Computed values

Calculations on Zr10Al3Sb3 (P-62m) with r2SCAN yield a Zr 4d projected DOS at the Fermi level (states/eV per Zr atom) of 0.63, an Al 3p projected DOS at the Fermi level (states/eV per Al atom) of 0.11, a Sb 5s projected DOS at the Fermi level (states/eV per Sb atom) of 0.004 and a Sb 5p projected DOS at the Fermi level (states/eV per Sb atom) of 0.063.
Calculations on Pu4PaO10 (I4/m) with r2SCAN+U yield a Pu 5f PDOS per atom integrated over occupied states of 4.8, an occupied Pu 5f band center relative to the Fermi level of -2.54 eV, an O 2p PDOS per atom integrated over occupied states of 4.7 and an occupied O 2p band center relative to the Fermi level of -4.43 eV.
With HSE06, we obtain for SnCrRb2F6 (C2/m) a largest absolute integrated magnetization in any Cr atomic sphere of 3.14 μ_B.
With r2SCAN, we obtain for Co3Fe2Ca2C4 (Fmmm) a Fe 3d PDOS per atom integrated over occupied states of 6.8, an occupied Fe 3d band center relative to the Fermi level of -2.76 eV, a Co 3d PDOS per atom integrated over occupied states of 7.8, an occupied Co 3d band center relative to the Fermi level of -2.29 eV, a C 2p PDOS per atom integrated over occupied states of 3.5 and an occupied C 2p band center relative to the Fermi level of -5.04 eV.
With r2SCAN, we obtain for Ag2CaSi2 (I4/mmm) a shortest Si–Si distance of 2.28 Å, a minimum Ag–Si interatomic distance of 2.60 Å and a minimum Ca–Si interatomic distance of 3.22 Å.
Calculations on C12H24Ca2N6NiO24 (P-1) with r2SCAN+U+rVV10 yield a minimum Ca–O interatomic distance of 2.33 Å.
With r2SCAN+rVV10, we obtain for In4BaTe7 (Pmn21) a minimum In–Te interatomic distance of 2.76 Å and a minimum Ba–Te interatomic distance of 3.62 Å.
Calculations on Bi5Mg7 (C2/m) with r2SCAN+rVV10 yield a worst-axis resistivity scaling figure of merit ρ_0 × λ of 612 ×10⁻¹⁶ Ω m².
With r2SCAN, we obtain for GaCrNb6 (Pm-3) a σ_abs/V for a small spherical nanoparticle in water at λ = 400–700 nm of 11 μm²/μm³ and a σ_abs/V for a small spherical nanoparticle in water at λ = 700–1350 nm of 2.7 μm²/μm³.
With r2SCAN, we obtain for Sr3CaMg3 (Cmmm) an unscreened free-carrier plasma energy ħω_p of 3.48 eV, an energy of the lowest plasmon mode of 8.76 eV, a LSPR quality factor −ε′/ε″ (λ = 633 nm) of 1.1, a solar absorptance at zero transmittance of 32 %, a daylight transmittance of a 10 nm film of 53 % and a width of the photon-energy range with hyperbolic dispersion of 0.00 eV.
With r2SCAN, we obtain for CuNiMg2 (Fm-3m) an imaginary part of the interband dielectric function at 3 eV of 8.0 and an imaginary part of the interband dielectric function at 5 eV of 4.3.
Calculations on BiGeSbO6 (P312) with r2SCAN yield a size of the Ge NMR quadrupolar coupling C_Q of 6.93 MHz, a Ge NQR frequency ν_NQR (highest line) of 1.16 MHz, an EFG tensor eigenvalue V_zz for Sb of 5.52 ×10²¹ V/m², a (V_xx − V_yy)/V_zz at the Sb site of 0.00, a size of the Sb NMR quadrupolar coupling C_Q of 72.4 MHz and a Sb NQR frequency ν_NQR (highest line) of 21.7 MHz.